We ran r²SCAN+U+rVV10 on Sr<sub>2</sub>MnO<sub>3</sub>F (No. 129) and found that its maximum local magnetic moment is 3.15 μB, its μ_0M_s is 0.00 T and its energy by which FM order is favored over the best competing order is -6.5 meV per magnetic atom.

When NpOS (No. 129) is calculated with r2SCAN, the maximum local magnetic moment is 2.70 μB, the μ_0M_s is 0.71 T, the magnitude of the spin polarisation P at the Fermi energy is 100 % and the energy by which FM order is favored over the best competing order is 4 meV per magnetic atom.

When CdCoO3 (Pnma) is calculated with r2SCAN (remark: the magnetic order is undecided), the maximum local magnetic moment is 0.87 μB, the μ_0M_s is 0.00 T and the energy by which FM order is favored over the best competing order is -2 meV per magnetic atom.

When NaVF<sub>3</sub> (No. 70) is calculated with r²SCAN+rVV10, the maximum local magnetic moment is 2.24 μB, the μ_0M_s is 0.00 T and the energy by which FM order is favored over the best competing order is -45 meV per magnetic atom.

We ran r²SCAN+U on α-chromium oxyhydroxide (No. 166) and found that its maximum local magnetic moment is 2.44 μB, its μ_0M_s is 0.00 T and its energy by which FM order is favored over the best competing order is -8 meV per magnetic atom.

We ran r²SCAN+U on TlFeCrF6 (Imma) (remark: the magnetic order is undecided) and found that its maximum local magnetic moment is 3.46 μB, its μ_0M_s is 0.00 T and its energy by which FM order is favored over the best competing order is -12 meV per magnetic atom.

When Sr2HfReO6 (I4/m) is calculated with r2SCAN, the maximum local magnetic moment is 1.36 μB, the μ_0M_s is 0.00 T and the energy by which FM order is favored over the best competing order is -90.3 meV per magnetic atom.

When GdIr<sub>3</sub> (No. 221) is calculated with r2SCAN, the maximum local magnetic moment is 6.97 μB, the μ_0M_s is 0.00 T, the magnitude of the spin polarisation P at the Fermi energy is 0.0 % and the energy by which FM order is favored over the best competing order is -2 meV per magnetic atom.

We ran r2SCAN on CsMnBr<sub>2</sub>Cl<sub>2</sub> (No. 148) and found that its maximum local magnetic moment is 3.64 μB, its μ_0M_s is 0.23 T and its energy by which FM order is favored over the best competing order is 66 meV per magnetic atom.

When Ca<sub>6</sub>GaSiN<sub>2</sub> (No. 123) is calculated with r2SCAN, the maximum local magnetic moment is 0.73 μB, the μ_0M_s is 0.00 T, the magnitude of the spin polarisation P at the Fermi energy is 0.0 % and the energy by which FM order is favored over the best competing order is -77.7 meV per magnetic atom.

When Sr<sub>2</sub>Mn<sub>2</sub>NiAs<sub>3</sub> (No. 194) is calculated with r2SCAN, the maximum local magnetic moment is 3.99 μB, the μ_0M_s is 0.00 T, the magnitude of the spin polarisation P at the Fermi energy is 0.0 % and the energy by which FM order is favored over the best competing order is -314 meV per magnetic atom.

When Cu<sub>3</sub>CrI<sub>4</sub>Br<sub>2</sub> (No. 1) is calculated with r²SCAN+rVV10, the maximum local magnetic moment is 3.06 μB, the μ_0M_s is 0.13 T and the energy by which FM order is favored over the best competing order is 1 meV per magnetic atom.